DFT results

| crystal | case | theory | remark | adsorption energy, negative when adsorption is favourable [eV] |
|---|---|---|---|---|
| RuCp2 adsorbed on hydroxylated monoclinic HfO2(-111), with 2.3 terminal OH, 2.3 bridging OH and 2.3 H2O per nm² | molecular adsorbate, areal density 0.76 nm⁻² | RPA+rSE@PBEsol//r2SCAN+rVV10 | not checked against measurements | -0.73 |
| HCl adsorbed on amorphous SiO2 with 4.1 Si-CH3 per nm² | coverage 0.69 per nm², intact | RPA@PBEsol//r2SCAN+rVV10 | not checked against measurements; one small patch, and a learned potential made the glass | -0.27 |
| Hf(MeCp)2Me(OMe) adsorbed on Ru(0001), with a full layer of H in fcc hollows | molecular adsorbate, areal density 0.63 nm⁻² | r2SCAN+rVV10 | not checked against measurements | -0.87 |
| HCl adsorbed on Si(100)-(2×1), with one H on each dimer atom | coverage 0.85 per nm², intact | RPA+rSE@PBEsol//r2SCAN+rVV10 | not checked against measurements | -0.17 |